First-principles data

Calculations on monoclinic selenium oxydifluoride in P21/m (at a pressure of 3 GPa) with sX-LDA yield a computed energy gap of 5.18 eV.
Calculations on LuPd2Ag in P4/mmm (on the lattice of ScPd2Ag) with PET-OMat-S (machine-learned potential) yield a lowest Γ-point phonon frequency excluding acoustic modes (imaginary reported as negative) of 113.2 cm⁻¹.
Calculations on trigonal CaCdO2 in P3121 (in the unit cell of SrCdO2) with DFT-r2SCAN yield an ε(0) of 12.3.
Calculations on rhombohedral silver(I) nitrate in R-3c with r2SCAN+D4 yield a computed energy gap of 2.07 eV.
With DFT-HSE06, we obtain for Heusler TiCu2Al (under biaxial strain of +2% in the (110) plane) a near-Fermi-level density of states (DOS, window half-width ≈ 0.2 eV) of 0.345 states/eV per atom, a Fermi-surface average of v_F of 6.274 10⁵ m/s, a total energy per atom referenced to zero strain of 8.892 meV/atom and an average in-plane normal stress (+ tensile, − compressive) of 5.005 GPa.
Calculations on trigonal SrZnCdF6 in P312 (under biaxial strain of -1% in the (0001) plane) with DFT-PBEsol (remark: without LO-TO splitting) yield a highest Γ-point phonon frequency of 425 cm⁻¹.
With DFT-r2SCAN, we obtain for monoclinic ordered In0.5Ga0.5N in P2/m a lowest Γ-point phonon frequency excluding acoustic modes (imaginary reported as negative) of -221.8 cm⁻¹.
With DFT-r2SCAN, we obtain for orthorhombic RhPt2Zn in Cmmm (under biaxial strain of -1.5% in the (001) plane) an a-axis length of 5.433 Å, a lattice parameter b of 7.481 Å, a c of 2.778 Å, a theoretical density of 16.43 g/cm³, an average nearest-neighbor distance of 2.697 Å and a shortest Zn nearest-neighbour distance of 2.697 Å.
Calculations on triclinic KCdSbBr5Cl in P1 with DFT-r2SCAN yield a CBM effective mass of 1.02 m_e.
Calculations on orthorhombic TaRh2Cu in Pmmm with DFT-PBEsol yield a bulk elastic modulus of 241 GPa.
Calculations on BaCoO2 in Cmcm with r2SCAN+rVV10 yield a magnetization M of 0.25 μB per atom.
With DFT (LDA), we obtain for rhombohedral Mn3Co4Zn in R-3m a near-Fermi-level density of states (DOS, window half-width ≈ 0.2 eV) of 1.043 states/eV per atom, a spin polarization near E_F of 53.98 % and a maximum local spin moment of 2.672 μ_B.
With DFT-PBEsol, we obtain for tetragonal LaYCu2O2Te2 in P4mm a lowest Γ-point phonon frequency excluding acoustic modes (imaginary reported as negative) of 42.26 cm⁻¹.
Calculations on cubic HfAgCuIn in F-43m with DFT-PBEsol yield a formation energy from the elements of -0.11 eV/atom.
With PET-OMat-S (machine-learned potential), we obtain for chalcopyrite BeGeN2 a V/N of 9.4 A^3/atom.
With DFT-r2SCAN, we obtain for monoclinic YCuSe2 in C2/m an a-axis length of 14.56 Å, a lattice parameter b of 4.070 Å, a c of 7.087 Å, a theoretical density of 5.561 g/cm³, an average nearest-neighbor distance of 2.552 Å and an angle between the a and c axes of the conventional cell of 118.0 degrees. As measured, YCuSe2 (trigonal, P-3) has a density of 5.57 g/cm³ (X-ray).
Calculations on cubic MgLu3O in Pm-3m (ε_biax = +3% in the (111) plane, all other strains zero) with PET-OMAD-S (machine-learned potential) (remark: without LO-TO splitting) yield a highest Γ-point phonon frequency of 306 cm⁻¹.
With DFT-PBEsol, we obtain for monoclinic Si2Se3O in C2 an ε(0) of 8.0.
Calculations on TiSn2 in Fddd with AM05 yield a near-Fermi-level density of states (DOS, window half-width ≈ 0.2 eV) of 0.448 states/eV per atom.
Calculations on WRe2S2Se4 in Cm with B3LYP yield a computed minimum direct band gap of 1.422 eV.
With EAM (force field), we obtain for PtCu2Al in I-4m2 (on the lattice of PtNi2Al) (remark: without LO-TO splitting) a highest Γ-point phonon frequency of 312 cm⁻¹.
With WC, we obtain for PdCuSb2 in P-3m1 a formation energy from the elements of -0.18 eV/atom.
Calculations on tetragonal Mo2Ag2Cu in I4mm (uniaxial strain ∥ [001]: +1.6%) with DFT-PBEsol (remark: without LO-TO splitting) yield a highest Γ-point phonon frequency of 221 cm⁻¹.
Calculations on B20 manganese monosilicide (under biaxial strain of +2.25% in the (001) plane) with optB86b-vdW yield a magnetization M of 0.49 μB per atom. Experimentally, unstrained MnSi (P213) has a saturation moment per atom of 0.2 μB (magnetization measurement).